{"formula": "Mn2CuSb3", "sg": "P-4m2", "xc": "r²SCAN", "magnitude of CQ(Cu) [MHz]": 3.36, "highest Cu NQR frequency [MHz]": 1.68}
{"formula": "Ba4ZrAs4", "sg": "P4_2/nmc", "xc": "r²SCAN+rVV10", "magnitude of CQ(Zr) [MHz]": 5.92, "highest Zr NQR frequency [MHz]": 1.78, "EFG Vzz (As) [×10²¹ V/m²]": -5.29, "quadrupole asymmetry parameter for arsenic": 0.83, "magnitude of CQ(As) [MHz]": 39.8, "highest As NQR frequency [MHz]": 22.1}
{"formula": "SrCuAl2Si", "sg": "I4mm", "xc": "r²SCAN", "magnitude of CQ(Cu) [MHz]": 8.50, "highest Cu NQR frequency [MHz]": 4.25, "EFG Vzz (Al) [×10²¹ V/m²]": 1.75, "quadrupole asymmetry parameter for aluminum": 0.77, "magnitude of CQ(Al) [MHz]": 6.20, "highest Al NQR frequency [MHz]": 1.70}
{"formula": "orthorhombic copper germanate", "sg": "Pmma", "xc": "r²SCAN+U+rVV10", "magnitude of CQ(Ge) [MHz]": 18.7, "highest Ge NQR frequency [MHz]": 3.11}
{"formula": "MgScCrS4", "sg": "Imma", "xc": "r²SCAN", "magnitude of CQ(Sc) [MHz]": 6.04, "highest Sc NQR frequency [MHz]": 1.29, "EFG Vzz (Cr) [×10²¹ V/m²]": -1.01, "quadrupole asymmetry parameter for chromium": 0.51, "magnitude of CQ(Cr) [MHz]": 3.67, "highest Cr NQR frequency [MHz]": 1.91}
{"formula": "Cu3Ir4O12", "sg": "Im-3", "xc": "r²SCAN+U", "magnitude of CQ(O) [MHz]": 5.55, "highest O NQR frequency [MHz]": 1.55}
{"formula": "BaMg4Al", "sg": "Pmma", "xc": "r²SCAN", "magnitude of CQ(Al) [MHz]": 3.70, "highest Al NQR frequency [MHz]": 1.10}
{"formula": "HfPtGa", "sg": "P-62m", "xc": "r²SCAN", "magnitude of CQ(Ga) [MHz]": 11.1, "highest Ga NQR frequency [MHz]": 6.19}